Computed values

Ga replacing one Ni atom at a depth of 4.4 Å in Ni-terminated δ-Ni2Si(100), axes chosen so that b < a < c / rev-vdW-DF2 (remark: this method missed its lab check on pure metals; the clean slab may be magnetic) / substitution energy (Ga taken from gaseous GaH3 minus 3/2 H2, Ni returned to ferromagnetic solid Ni): -0.07 eV
reaction ScO(OH)(g) → ScO(g) + OH(g) / PBE0-D3(BJ)//ωB97X-D3(BJ) (remark: not checked against measurements) / bond dissociation energy at 0 K: 4.59 eV